DFT results

According to PBEsol on rescaled r²SCAN geometries, one additional O atom incorporated in an amorphous Ti₃₇Al₂₇C₃₆ matrix (average over simulation cells, zero-point energy not included) (remark: not checked against measurements; for H in metallic glasses such barriers are mostly above the measured ones; a learned potential made the glass) has an activation energy of permeation (per atom, from triplet O2 gas) of -3.03 eV. At the PBEsol on rescaled r²SCAN geometries level, one additional H atom incorporated in an amorphous Ta₂N matrix (single cell, highest saddle point on the lowest-barrier percolation path, Ta neighbors at 1.80, 1.89 and 1.94 Å, no ZPE correction) (remark: not checked against measurements; for H in metallic glasses such barriers are mostly above the measured ones; a learned potential made the glass) shows an activation energy of permeation (per atom, from H2 gas) of -0.05 eV and an activation energy of diffusion of 0.69 eV. According to PBEsol on rescaled r²SCAN geometries, one additional C atom incorporated in an amorphous Ti₄₂Si₈N₅₀ matrix (in one cell, at the highest saddle of the easiest endless path, with nearby atoms N 1.86, Ti 1.98, Ti 2.00, Ti 2.10, Ti 2.50 Å away, without zero-point energy) (remark: not checked against measurements; the glass itself settled at a saddle, which makes this unsure; for H in metallic glasses such barriers are mostly above the measured ones; a learned potential made the glass) has an activation energy of permeation (per atom, from diamond) of 3.23 eV and an activation energy of diffusion of 3.48 eV. At the DFT-r2SCAN level, one additional N atom incorporated in an amorphous MoN matrix (single cell, highest saddle point on the lowest-barrier percolation path, Mo neighbors at 1.86, 2.03 and 2.26 Å, no ZPE correction) (remark: not checked against measurements; the glass itself settled at a saddle, which makes this unsure; one hop may have a higher saddle; the chain of hops may not join up in DFT; exchange with the host's own atoms wasn't searched, and may be easier; for H in metallic glasses such barriers are mostly above the measured ones; a learned potential made the glass) shows an activation energy of permeation (per atom, from N2 gas) of 1.80 eV. According to PBEsol on rescaled r²SCAN geometries, one additional H atom incorporated in an amorphous TaN matrix (in one cell, at the highest saddle of the easiest endless path, with nearby atoms N 1.31, Ta 1.90, Ta 2.38 Å away, without zero-point energy) (remark: not checked against measurements; for H in metallic glasses such barriers are mostly above the measured ones; a learned potential made the glass) has an activation energy of permeation (per atom, from H2 gas) of 0.96 eV and an activation energy of diffusion of 1.54 eV. According to DFT-r2SCAN, one additional F atom incorporated in an amorphous MoN matrix (in one cell, at the highest saddle of the easiest endless path, with nearby atoms Mo 2.07, Mo 2.13, N 2.26, N 2.30, N 2.35, Mo 2.40, Mo 2.56 Å away, without zero-point energy) (remark: not checked against measurements; for H in metallic glasses such barriers are mostly above the measured ones; a learned potential made the glass) has an activation energy of permeation (per atom, from F2 gas) of -0.79 eV. According to RPBE on rescaled r²SCAN geometries, an extra N atom in amorphous Ru50Ta50 (in one cell, at the highest saddle of the easiest endless path, with nearby atoms Ru 2.02, Ta 2.03, Ru 2.06, Ta 2.12, Ta 2.21, Ta 2.57 Å away, without zero-point energy) (remark: not checked against measurements; for H in metallic glasses such barriers are mostly above the measured ones; a learned potential made the glass) has an activation energy of permeation (per atom, from N2 gas) of 0.34 eV and an activation energy of diffusion of 1.68 eV. At the DFT-r2SCAN level, an extra Cl atom in amorphous Ta4N5 (in one cell, at the highest saddle of the easiest endless path, with nearby atoms Ta 2.47, N 2.53, N 2.55, Ta 2.55, N 2.58, Ta 2.60, Ta 2.78, N 2.81, Ta 2.81, Ta 2.96 Å away, without zero-point energy) (remark: not checked against measurements; an unconverged hop may be higher; for H in metallic glasses such barriers are mostly above the measured ones; a learned potential made the glass) shows an activation energy of permeation (per atom, from Cl2 gas) of 3.01 eV. At the DFT-r2SCAN level, one additional H atom incorporated in an amorphous MoN matrix (in one cell, at the highest saddle of the easiest endless path, with nearby atoms N 1.39, Mo 1.91, Mo 1.91 Å away, without zero-point energy) (remark: not checked against measurements; an unconverged hop may be higher; for H in metallic glasses such barriers are mostly above the measured ones; a learned potential made the glass) shows an activation energy of permeation (per atom, from H2 gas) of 0.83 eV and an activation energy of diffusion of 1.19 eV. According to DFT-r2SCAN, an extra F atom in amorphous Ti42Si8N50 (in one cell, at the highest saddle of the easiest endless path, with nearby atoms Si 1.71, Ti 2.23, Ti 2.40, Ti 2.42 Å away, without zero-point energy) (remark: not checked against measurements; for H in metallic glasses such barriers are mostly above the measured ones; a learned potential made the glass) has an activation energy of permeation (per atom, from F2 gas) of -2.15 eV.